Calculated properties

* hexagonal LiCsS in P-6m2: HSE12 calculated direct gap E_g,dir 3.797 eV
* Gd3ScS in Pm-3m: GGA-PBEsol (remark: without LO-TO splitting) highest phonon wavenumber at q = 0 (without LO–TO splitting) 352 cm⁻¹
* tetragonal RhZrHf2 in P4/mmm, +0.8% uniaxial strain parallel to [110]: SG4 min. optical phonon freq. at Γ (imag. as negative) 81.40 cm⁻¹
* trigonal AlRbAsH in P3m1: evGW@r2SCAN calculated direct gap E_g,dir 3.734 eV
* tetragonal AlNbHf2 in P4/mmm: HSE06 hybrid DFT DOS within ~0.2 eV of E_F 0.885 states/eV per atom, mean magnitude of the group velocity on the Fermi surface 3.101 10⁵ m/s
* rhombohedral HfHgCl6 in R-3, +1.5% uniaxial strain parallel to [0001]: GGA-PBEsol total energy per atom referenced to zero strain 0.614 meV/atom, applied uniaxial stress (σ > 0 for tension) 0.525 GPa
* cubic InN in F-43m, under biaxial strain of -1.6% in the (001) plane: AM05 min. optical phonon freq. at Γ (imag. as negative) 439.6 cm⁻¹
* trigonal ordered Rb0.5Na0.5AgTe in P-3m1: B1WC calculated direct gap E_g,dir 1.382 eV
* rhombohedral ordered MgSn0.5Si0.5O3 in R3: vdW-DF2 (remark: doubtful) hole effective mass (harmonic mean over directions) 2.362 mₑ
* orthorhombic CaHP in Pnma: r2SCAN meta-GGA (remark: doubtful) CBM effective mass 0.49 mₑ
* trigonal AlZnCu4Zr2 in P-3m1: HSE06 hybrid DFT calculated band gap 0.00 eV
* half-Heusler IrTiAs: MACE-MPA-0 (machine-learned potential) speed of sound (longitudinal, polycrystalline) 5.059 km s⁻¹, transverse sound velocity v_t of the polycrystalline aggregate 2.081 km s⁻¹, θ_D from elastic constants 269.2 K